Computed values

When Zn2VO4 (Imma) (at 300 K) is calculated with r2SCAN+U, the κ_L ∥ a (within one 100 nm grain) is 5.8 W/(m·K), the single-grain lattice thermal conductivity κ_l (b axis, 100 nm grain) is 3.7 W/(m·K) and the lattice thermal conductivity along the c axis within a single 100 nm grain is 3.9 W/(m·K).
We ran DFT-r2SCAN on La3BeInS7 (P6_3) (T = 300 K) and found that its κ_L ∥ a (within one 100 nm grain) is 1.0 W/(m·K), its single-grain lattice thermal conductivity κ_l (b axis, 100 nm grain) is 1.0 W/(m·K) and its lattice thermal conductivity along the c axis within a single 100 nm grain is 1.7 W/(m·K).
When La3CuSiS7 (P6_3) (T = 600 K) is calculated with DFT-r2SCAN, the κ_L ∥ a (within one 100 nm grain) is 0.93 W/(m·K), the single-grain lattice thermal conductivity κ_l (b axis, 100 nm grain) is 0.93 W/(m·K) and the lattice thermal conductivity along the c axis within a single 100 nm grain is 1.3 W/(m·K).
We ran DFT-r2SCAN on Ga4B6O15 (R3) (at 600 K) and found that its κ_L ∥ a (within one 100 nm grain) is 2.1 W/(m·K), its single-grain lattice thermal conductivity κ_l (b axis, 100 nm grain) is 2.1 W/(m·K) and its lattice thermal conductivity along the c axis within a single 100 nm grain is 4.4 W/(m·K).
When CaSbAsO6 (P-31c) (T = 600 K) is calculated with DFT-r2SCAN, the κ_L ∥ a (within one 100 nm grain) is 5.5 W/(m·K), the single-grain lattice thermal conductivity κ_l (b axis, 100 nm grain) is 5.5 W/(m·K) and the lattice thermal conductivity along the c axis within a single 100 nm grain is 2.1 W/(m·K).
When K2ThSeS2 (C2/m) (T = 300 K) is calculated with r2SCAN+rVV10, the κ_L ∥ a (within one 100 nm grain) is 1.6 W/(m·K), the single-grain lattice thermal conductivity κ_l (b axis, 100 nm grain) is 1.4 W/(m·K) and the lattice thermal conductivity along the c axis within a single 100 nm grain is 0.97 W/(m·K).
We ran r2SCAN+U on MnVO(PO4) (P-1) (T = 600 K) and found that its κ_L ∥ a (within one 100 nm grain) is 3.2 W/(m·K), its single-grain lattice thermal conductivity κ_l (b axis, 100 nm grain) is 2.8 W/(m·K) and its lattice thermal conductivity along the c axis within a single 100 nm grain is 2.5 W/(m·K).
We ran DFT-r2SCAN on wurtz-stannite Li2CdGeO4 (T = 300 K) and found that its κ_L ∥ a (within one 100 nm grain) is 6.5 W/(m·K), its single-grain lattice thermal conductivity κ_l (b axis, 100 nm grain) is 2.4 W/(m·K) and its lattice thermal conductivity along the c axis within a single 100 nm grain is 3.6 W/(m·K).